Simulation summary

Formula, Symmetry, System, Method, Remark, Result
"a-HfO2 with each replaced O exchanged for 2 Br, 0.8 per nm², starting from the bare surface", -, "recoil ejection of Br from the surface, kick along the outward normal to the Br atom, which has 2 Br-Hf bonds to the surface and lies 0.40 Å below the highest atom, 1.19 nm² cell at 0 K, one trajectory after a recoil of 6.696 eV", r2SCAN molecular dynamics, the fragment may still share charge with the slab where its flight was stopped; a learned potential made the glass, atomic-sphere magnetic moment of the Br at t = 116.64 fs 0.00 μB; atomic-sphere magnetic moment of the Br at t = 140.64 fs 0.18 μB
clean Cu(111), -, "band of the bend of CH bonded to two C and Cu (mixed with the bend of CH bonded to two C; the 3rd highest in wavenumber of 8 such; 2 modes per cell) at the reacting site after the step RuCp2 → Ru(C5H5)* + C5H5*, 0.9 nm² cell", PBEsol, not checked against measurements; the product may have lower forms, I_IR per cell (E ⊥ surface) 0.0 km/mol
amorphous InGaO_x (In/Ga = 2/1), -, "O atom (of a hydroxyl; neighbours In at 2.03 Å (which has 4 O), In at 2.17 Å (6 O); H at 0.969 Å; 0.97 Å from the defect) at interstitial H (charge +1; as a hydroxyl; nearest metals In at 2.4 Å, In at 2.4 Å, In at 3.0 Å, Ga at 3.1 Å and Ga at 3.1 Å)", LAK ΔSCF on r2SCAN geometries, "a learned potential made the glass; without the cell's charged background, about 0.2 eV higher per unit of positive charge", O 1s binding energy relative to the average for oxygen in the defect-free film 1.27 eV
AlGaSb2, "P-4m2, #115", "Al-site Ru (Ru_Al), an ordered alloy", G0W0 from r2SCAN + r2SCAN+rVV10 relaxation energies, "spin-orbit coupling matters here, and is left out; less sure for a partly filled d or f shell; not converged with the cell's size; not checked against measurements", (+/0) charge transition level above the VBM 0.63 eV
thermal atomic layer deposition of CoAl on Al/Co-terminated CoAl(110) using Co(Me-amd)2 followed by AlCl3 and then H2, -, "doses: 10 Pa for 2 s then 100 Pa for 10 s then 100 Pa for 10 s, with 5 s purges, Me-amd: N,N'-dimethylacetamidinate", a mean-field microkinetic model on r2SCAN+rVV10//rev-vdW-DF2 (worse than guessing on published processes), "this model missed its lab check; the model has no sink for the precursor's carbon, so any that stays limits growth; the precursor may be bound too weakly, as this method favours another spin; the slab's lower magnetic state isn't used; no growth of CoAl, with solid AlN favoured; that may be false, as this functional puts deposition too far uphill", net Al gain per ALD cycle at a substrate temperature of 100 °C 0.00 atoms/nm²; net Co gain per ALD cycle at a substrate temperature of 100 °C 0.00 atoms/nm²
"missing O atom with F added, near the boundary of amorphous Al2O3 on amorphous SiO2", -, 0.5 Å into the amorphous Al2O3 from interface 2, r²SCAN, one site in one model; shallow levels aren't counted, "stable charge state q at E_F = E_V (amorphous Al2O3) 1 e; equilibrium defect charge in the n-type limit, E_F = E_C of amorphous Al2O3 -1 e"
dissociation of adsorbed Si3H8 into SiH3SiH2SiH2* and H* on Si-terminated TaSi2(10-12) bearing 7.9 CH3O per nm², -, 1.53 nm² cell, RPBE//rev-vdW-DF2, "the surface itself rearranges; the layer rearranges into a lower form than its reference; an adsorbed state may be short-lived; it may split as it lands; the layer has a lower arrangement that the search missed; counts from the reactant's rearranged layer; the top may be too high, as its layer is in a higher form than the reactant's; the search may have missed a lower arrangement of the layer; may include a further rebuilding of the surface; getting through the layer probably has a higher barrier; the reactant is unbound in this method, so this means little", activation energy (E_a) relative to the adsorbed reactant state 2.30 eV
H-covered diamond(001)-2×1, -, "neutral Al atom on C's site, 1.01 nm² cell", RPBE//r2SCAN+rVV10, r2SCAN+rVV10 missed its lab check, "segregation energy from the ninth to the second atomic layer, negative if favourable -3.27 eV; segregation energy from the ninth to the third atomic layer (between the dimer rows), negative if favourable -2.34 eV; segregation energy from the ninth to the fourth atomic layer (between the dimer rows), negative if favourable -1.40 eV; segregation energy to the 4th atomic layer from the 9th, under a dimer row (negative = energetically favored) 0.99 eV; layer-9-to-layer-6 segregation energy, negative values favour segregation -0.03 eV; segregation energy from the ninth atomic layer to the top atomic layer, with that site's H released to the gas as ½ H2, negative if favourable -3.83 eV"
MgO, -, "Mg-site Tc (Tc_Mg), charge -1, atom: O with 5 Mg at 1.98 to 2.08 Å and 1 Tc at 2.25 Å, 2.2 Å from the defect", r2SCAN ΔSCF, such values missed their lab check, "O 1s XPS chemical shift relative to the defect-free host -0.65 eV; initial-state component of the oxygen 1s XPS chemical shift, referenced to the defect-free host -0.43 eV; final-state contribution to the O 1s core-level shift relative to the perfect crystal -0.22 eV"
a-InGaZnO (In:Ga:Zn = 1:1:2), -, "O atom (bonded to 2 In and 1 Ga; 3.13 Å from the defect) at an O vacancy with one H 2.4 Å away (charge -1; as H on metal; the missing O was bonded to 1 In, 1 Ga and 2 Zn; the metals nearest to the vacant site are Zn at 1.5 Å, Zn at 1.6 Å, In at 2.0 Å, Ga at 3.0 Å and Ga at 3.6 Å)", HSE06 on r2SCAN geometries, "such values missed their lab check; a learned potential made the glass; it may ionize in a larger cell; metals trap two of the electrons, and in HSE06 such forms are almost never as stable as charge +1; includes a lasting rearrangement of the glass", oxygen-17 quadrupolar coupling C_Q 5.05 MHz
clean Ir(111), -, "reaction Mo(CO)6 → Mo(CO)5* + CO* (dissociative adsorption), 1.02 nm² cell", rev-vdW-DF2//r2SCAN+rVV10, not checked against measurements; other bonds change too, reaction energy relative to the separated reactants -3.62 eV
"RuO4* → RuO3* + O* over RuSi(110) in the CsCl structure type, Ru/Si-terminated, carrying 4.1 N(CH3)2/nm²", -, 0.97 nm² cell, r2SCAN+rVV10//rev-vdW-DF2, "the same calculation in rev-vdW-DF2 missed its lab check on clean surfaces' barriers; the surface itself rearranges; the layer rearranges into a higher form than its reference, and a lower one may exist; an adsorbed state may be short-lived; only an estimate, as no saddle converged", activation energy (E_a) relative to the adsorbed reactant state 0.89 eV
Au2Ca, "Imma, #74", "(001) top surface, current in that plane and perpendicular to [100], single crystal with fully diffuse surfaces", r2SCAN + a Boltzmann size-effect model, not checked against measurements; its bulk resistivity comes from a calculation that missed its lab check, "295 K resistivity of a square nanowire, 5 nm × 5 nm cross-section 50.5 μΩ cm; 295 K resistivity of a square nanowire, 10 nm × 10 nm cross-section 34.0 μΩ cm; 295 K resistivity of a square nanowire, 20 nm × 20 nm cross-section 25.5 μΩ cm"
AlH(CH3)2/Al-terminated RuAl(100) with an Cl precoverage of 5.6 nm⁻², -, 1.07 nm² cell, optB88-vdW//rev-vdW-DF2, the same calculation in rev-vdW-DF2 missed its lab check on clean surfaces; the search may have missed a lower arrangement of the layer, ΔE_ads (negative for stable adsorption) -2.27 eV; weakening of adsorption relative to the clean surface (positive if weaker) -0.30 eV
"diamond(100) slab with Cl surface coverage of 11.9 atoms per square nanometre, built from the bare (2×1) surface with symmetric dimers", -, 1.01 nm² cell, r2SCAN+rVV10, r2SCAN+rVV10's magnetism here may be an artefact, back bonds broken per computational cell 0
H_i in the interfacial region of Al2O3 on Si(001), -, "0.0 Å into the amorphous Al2O3 from interface 2, the lower (001) face of Si against Al2O3, bonded to 1 Si at charge +1, bonded to 1 Si at charge -1", HISS, one site in one model; the same calculation in HSE06 missed its lab check, +1/-1 CTL with respect to the VBM of Si 0.40 eV
first transition state in the aqueous cleavage of the Si-O bond of Si(OH)2-O in the ring Si(OH)2O(SiH2O)2 (a cluster model of strained SiO2) by HO2⁻ (keeping its O-O bond), -, "3 further explicit waters, etchant at 1 mol/L, associative path; at this point: Si-O forms", ωB97M-V/SMD//B3LYP-D4, -, Si–O(leaving group) Wiberg bond index 0.67; IAO charge on the central Si atom 1.88 e; leaving O atom charge (IAO) -1.02 e; Wiberg bond order of the Si–O bond being formed 0.20
"hydroxylated monoclinic ZrO2(001), with 7.5 bridging OH per nm²", -, "band of the bend of OH bonded to two Zr (mixed with the antisymmetric Zr-O stretch of OH bonded to two Zr; symmetric Zr-O stretch of OH bonded to two Zr; the 4th highest in wavenumber of 4 such; 5 modes per cell), 1.1 nm² cell", rev-vdW-DF2, "not checked against measurements; less sure, as it couples to atoms that were held", I_IR per cell (E ⊥ surface) 1.3 km/mol
diffusion of the pair of substitutional Al and a vacancy on Ta sites along the (10-11) twin boundary in WC-type TaN, -, -, RPBE, not checked against measurements; not relaxed in its magnetic state, "ΔE_seg (reference: same defect in bulk TaN, negative = segregation favored) -1.69 eV"
Si2N2O, "Cmc2_1, #36", "Si-site Ni (Ni_Si), charge -1, spin 3/2, about C1 symmetry, nucleus: Ni with 1 O at 1.78 Å and 3 N at 1.87 to 1.88 Å, part of the defect and with the most spin", r2SCAN on HSE06 geometries, -, spin density integrated over the atom's Voronoi cell 1.948 electrons
oxidation of the Si–Si bond in the silicon cluster model Si(SiH3)2F-SiH3 by ClO⁻ in aqueous solution, -, "3 further explicit waters, etchant at 1 mol/L, multistep oxidation", DLPNO-CCSD(T)/CBS//B3LYP-D4 plus ωB97M-V/SMD solvation, "this method missed its lab check; rough, as its top isn't a saddle; only the oxidant's O transfer was searched, and its Cl transfer may be much faster", Gibbs free energy of activation ΔG‡ at 25 °C for the greatest climb from the reactants or any previously reached minimum 42.4 kJ/mol; log10 of the Eyring rate constant per bond (s⁻¹) at 25 °C and 1 M etchant 5.4
the gas-phase ligand exchange Ti(CH3)Cl3 + Al(N(CH3)2)3 → Ti(N(CH3)2)Cl3 + Al(N(CH3)2)2(CH3), -, -, transition-state theory with Eckart tunneling on PW6B95-D3(BJ)//ωB97X-D3(BJ), "not checked against measurements; overstated, as the saddle lies below the reactants; the pair may be trapped as a complex", log₁₀ of the rate coefficient in cm³ molecule⁻¹ s⁻¹ at 100 °C in the high-pressure limit -14.3; log₁₀ of the rate coefficient in cm³ molecule⁻¹ s⁻¹ at 200 °C in the high-pressure limit -14.9; log₁₀ of the rate coefficient in cm³ molecule⁻¹ s⁻¹ at 300 °C in the high-pressure limit -15.3; log₁₀ of the rate coefficient in cm³ molecule⁻¹ s⁻¹ at 400 °C in the high-pressure limit -15.5
RhSi, Pnma, "Ge migration by the vacancy mechanism, on Si's site, paired with a vacancy of Si, axes b < a < c", r²SCAN, not checked against measurements; activation energies built on it missed their lab check, "activation energy for migration in the [010] direction 1.08 eV; upper bound on the barrier to 3D long-range migration, E_m 2.03 eV; highest transition-state energy among the impurity hops, referenced to the ground-state impurity–vacancy complex 1.08 eV"
4H-SiC, P63mc, "B on C's site next to Ge on Si's site, 4H polytype, charge 0, spin 1/2, on the hexagonal site of Si and the quasi-cubic site of C, about C1 symmetry, nucleus: Si with 4 C at 1.88 to 1.89 Å, 4.81 Å from the atom with the most spin", HSE06, "rough, as it's sensitive to the k-mesh; the isotropic part lacks core polarization", Fermi-contact hyperfine coupling a for silicon-29 10.9 MHz; b(²⁹Si) (A∥ = a + 2b) -2.81 MHz
β-ZrF4(100) surface, -, "reaction Zr(dmae)2* + F* + Hdmae(g) → Zr(dmae)3* + HF(g) (dmae = 2-dimethylaminoethoxide) at a top Zr atom (originally bonded to 6 F), 1.54 nm² cell", RPBE//r2SCAN+rVV10, not checked against measurements; a state may be metastable, ligand uptake energy (negative = exothermic) 2.14 eV
2-atom Bi cluster on the bare NiAl(110) surface, -, "lowest form found, unreacted with the surface", RPBE, the same calculation in r2SCAN+rVV10 missed its lab check, "cluster binding energy per atom vs. separated adatoms on the surface (positive = bound) 0.10 eV; single-atom removal energy, referenced to an isolated adatom on the surface 0.20 eV; binding energy per atom relative to free atoms (positive = bound) 2.81 eV"
(110) silicon with HfO2 over an interlayer of SiO2, -, Si atom (bonded to 3 O at 1.63 to 1.71 Å; 1.5 Å from the defect's centre; 1.1 Å into the amorphous SiO2 from the SiO2/HfO2 interface nearest the channel's upper face) at an O vacancy (charge 0; 0.6 Å into the amorphous SiO2 from the SiO2/HfO2 interface nearest the channel's upper face) in a stack, HSE06 ΔSCF, atoms' shifts narrowly missed their lab check; one small model of the interface; the frozen core made Si's shifts 12% too large in test molecules; includes this model's interface dipole, Si 2p CLS vs. the average BE inside defect-free Si 1.99 eV
"OH on Cl- and NH-terminated β-Si3N4(0001) (6.0 and 6.0 per nm², respectively)", -, "coverage 0.67 per nm², intact", HSE06-D3//r2SCAN+rVV10, "not checked against measurements; at best metastable, as a reacted form is lower in r2SCAN+rVV10", binding energy to the surface (negative if bound) -0.21 eV
Al2Pt, "Fm-3m, #225", "S hopping between interstitial positions, at rest S takes a site of Pt and pushes that atom out, at the highest saddle for diffusion in three dimensions, S next to 1 Pt and 6 Al, host Pt displaced off the lattice sites", r²SCAN, -, minimum S-Pt distance 2.24 Å; minimum S-Al distance 2.25 Å; d(S–V_Pt) with the vacancy at the nearest ideal Pt site 1.16 Å
bare In0.5Ga0.5As(110) surface, -, "surface Ga atom (bonded to 3 As, and to O of the adsorbate; 0.4 Å below the adsorbate-free surface's top heavy atom) beside reacted H2O2 (split into OH (on As) and OH (on Ga)), coverage 0.69 per nm²", r2SCAN ΔSCF on r2SCAN+rVV10 geometries, "its lab check passed, but had no case like this; the alloy is an ordered stand-in; other products may be lower", Ga 2p3/2 core-level shift with respect to the substrate line -0.46 eV; ΔBE_initial(Ga 2p3/2) vs. substrate peak -0.88 eV; final-state contribution to the Ga 2p3/2 core-level shift relative to the substrate peak 0.42 eV
one Ne atom on free-standing monolayer 1H-MoS2 with a vacancy of one Mo and all its six S neighbours, -, at the transition state for passing through, r2SCAN+rVV10, within the noise, real wavenumber along the path with the sheet held still 58 cm-1
diamond-cubic Ge, Fd-3m, "Bi on Ge's site next to S on Ge's site, in its lowest form at each charge", HSE06, -, "lowest of the three principal elastic dipole components, charge -1, Fermi level pinned to the VBM (positive = lattice dilation) 2.0 eV; middle eigenvalue of the elastic dipole tensor, charge state -1, E_F at the valence band maximum (positive for lattice expansion) 4.7 eV; most positive principal value of the elastic dipole tensor for charge state -1, Fermi level pinned at the VBM (positive for an expansive defect) 13.5 eV"